DFT results

Calculations on Ge2InO6Ta (No. 123) with DFT (PBE) yield a me* of 0.28 m_e. Calculations on NaS2Sb (No. 166) with DFT (PBEsol) yield a me* of 0.24 m_e. Calculations on ordered Zr0.5Ti0.5O2 (No. 7) with PBEsol+U yield a me* of 1.71 m_e. With optB86b-vdW, we obtain for ordered W0.25Mo0.75S2 (No. 44) (remark: doubtful) a me* of 0.57 m_e. Calculations on HfO4Si (No. 65) (under +3% shear between [010] and [100]) with SCAN yield a me* of 0.56 m_e. With DFT (PBEsol), we obtain for InNbO6Pb2 (No. 123) (remark: doubtful) a me* of 0.44 m_e. Calculations on O6PbSrTi2 (No. 99) with WC (remark: doubtful) yield a me* of 0.60 m_e. Measurements on GaP (F-43m) find an electron mass of 0.25 m_e (n-type, cyclotron mass, B along [100], pulsed-field cyclotron resonance). With mBJ, we obtain for GaP (R-3m) (-2.4% biaxial strain in the (10-10) plane, other dimensions held) (remark: doubtful) a me* of 0.32 m_e. With DFT-LDA, we obtain for Mo2SSe3 (P3m1) (+4.5% shear strain between [1-100] and [11-20]) (remark: doubtful) a me* of 0.55 m_e. Calculations on Ge3Si3N8 (R3) (+4.5% shear strain between [0001] and [11-20]) with GLLB-SC yield a me* of 0.34 m_e. With DFT-LDA, we obtain for AsSSe2Tl3 (No. 8) (+1.6% [001] uniaxial strain, lateral dimensions fixed) (remark: doubtful: the gap is so narrow that the bands may be inverted) a me* of 0.30 m_e. Calculations on Cu3In2AlO6 (C2/m) (+1% uniaxial strain along [100]) with DFT (PBEsol) yield a me* of 0.50 m_e. Calculations on AlGa3N6Sc2 (No. 6) with DFT (PBEsol) yield a me* of 0.24 m_e. With DFT (r2SCAN), we obtain for GaInO3 (No. 8) a me* of 0.21 m_e. Calculations on InGaAlP3 (Cm) with DFT-LDA (remark: doubtful) yield a me* of 0.35 m_e. With DFT-LDA, we obtain for Al3B5N8 (Pmm2) a me* of 0.69 m_e. With DFT (PBEsol), we obtain for a 2D slab of Sb2Te3 a me* of 0.10 m_e. Calculations on Cd2MgTe5Zn2 (No. 44) (biaxially strained by +2% in the (001) plane) with DFT-LDA yield a me* of 0.08 m_e. Calculations on CO3Rb2 (No. 193) with DFT (r2SCAN) yield a me* of 0.50 m_e. With DFT (PBEsol), we obtain for Cu4GaIn3O8 (No. 12) a me* of 0.47 m_e. Calculations on Ge2HfN4 (No. 6) (+4.5% biaxial (010) strain at constant perpendicular cell length) with DFT (PBEsol) yield a me* of 0.26 m_e. With RPBE, we obtain for monoclinic Li2ZrO3 (C2/c) (-0.5% biaxial strain in the (001) plane) a me* of 0.76 m_e. With DFT (PBEsol), we obtain for ordered In0.25Al0.75N (No. 8) (ε_[010] = -3%, uniaxial) a me* of 0.24 m_e. With DFT (r2SCAN), we obtain for Al2NP (P-6m2) a me* of 0.21 m_e. With DFT (r2SCAN), we obtain for pyrite-type RuS2 (Pa-3) (at 6 GPa) a me* of 0.36 m_e. With r2SCAN+D3(BJ), we obtain for CdO2Sn (No. 129) a me* of 0.46 m_e. With DFT-LDA, we obtain for PbGa2O4 (Cc) (-1.5% biaxial strain in the (001) plane) a me* of 1.09 m_e. With DFT (PBEsol), we obtain for F14GeSiTl6 (No. 65) (biaxially strained by +2.4% in the (100) plane) a me* of 0.49 m_e. Calculations on SrScZnTaO6 (F-43m) with DFT (PBE) yield a me* of 1.27 m_e. Calculations on MgS (No. 186) (-2.25% biaxial (11-20) strain at constant perpendicular cell length) with DFT-LDA yield a me* of 0.24 m_e. With DFT (PBE), we obtain for MgZn2Te3 (P-4m2) (+6.75% shear strain between [100] and [001]) a me* of 0.12 m_e. With DFT (PBEsol), we obtain for ordered Mg0.5Zn0.5Se (No. 160) a me* of 0.13 m_e.